1. a Ga dangling bond (backed by two As and one O) with Si in place of the Ga near the interface of Al2O3 on Ga-terminated GaAs(001), 0.7 Å into the GaAs from interface 1, the upper cation-terminated (001) face of GaAs against Al2O3: HSE06 (remark: one site in one model; the defect moves or rebonds away from this site; this method missed its lab check) E_t − E_v (+2/+1), GaAs 0.24 eV
2. As replacing Ga near the interface between a HfO2 overlayer and GaAs(110), 7.1 Å deep in GaAs at the lower interface 2, GaAs(110)/HfO2, 4 As neighbours: HISS (remark: one site in one model; a metastable level in HSE06; the same calculation in HSE06 missed its lab check) E_t − E_v (-1/-2), GaAs 1.58 eV
3. As vacancy near the interface of pseudomorphic Al0.25Ga0.75As on GaAs(001), 0.7-Å depth into GaAs relative to interface 1, bonded to 4 Ga atoms: TASK (remark: one site in one model; a metastable level in HSE06; the defect moves or rebonds away from this site; not converged with the cell's size; the same calculation in HSE06 missed its lab check) E_t − E_v (-1/-2), GaAs 1.02 eV, E_t − E_v (-2/-3), GaAs 0.59 eV